bare m-HfO2(-111) surface, O atom (bonded to C, and to Hf of the surface) of intact adsorbed acetone, coverage 0.76 per nm² by PBEsol ΔSCF on r2SCAN+rVV10 geometries (remark: its lab check passed, but had no case like this; a bond of the surface opens) -> BE(O 1s) relative to E_vac of the surface prior to adsorption (single-line experimental calibration) 535.99 eV, XPS chemical shift of O 1s from the substrate component 0.33 eV